At the LDA level, the Co-Pd compound Co3Pd in No. 44 shows a density of electronic states g(E) within roughly 0.2 eV on either side of the Fermi level of 0.910 states/eV per atom, a mean magnitude of the group velocity on the Fermi surface of 3.337 10⁵ m/s, a degree of spin polarisation around E_F of -67.62 % and a largest atomic spin magnetic moment of 1.720 μ_B. According to GGA-PBEsol, Sr2Cu2ZnO2S2 in I4/mmm has a V/N of 15.2 Å3/atom. According to HLE17, AgCNTe in No. 58 has a strong-absorption onset (α = 10 μm⁻¹) of 3.548 eV, a power reflection coefficient at 589 nm of 13.03 %, a 589 nm refractive index of 2.130, an extinction coefficient k at 589 nm of 0.000, a 193 nm refractive index of 1.379 and an extinction coefficient k at 193 nm of 0.761. According to optB88-vdW, InAl3P2As2 in Cmm2 (on the lattice of GaAl3P2As2) has a calculated E_gap of 1.39 eV. According to GGA-PBEsol, PtO2F in C2221 has a bulk modulus B_0 of 19 GPa. At the mBEEF level, the Ti-Pt-Ni-Al compound Ti4PtNiAl6 in No. 44 (remark: doubtful: it includes the strain energy of another functional's geometry) shows an E_form of -0.60 eV per atom. At the rev-vdW-DF2 level, vanadium titanium tantalum boride (VTiTaB3) in No. 44 (keeping the VTiTaC3 lattice) shows a density of electronic states g(E) within roughly 0.2 eV on either side of the Fermi level of 0.257 states/eV per atom. According to MACE-MPA-0 (machine-learned potential), the Hf-Pd-Ni-Ga compound HfPdNiGa in No. 216 has an E_form of -0.61 eV per atom.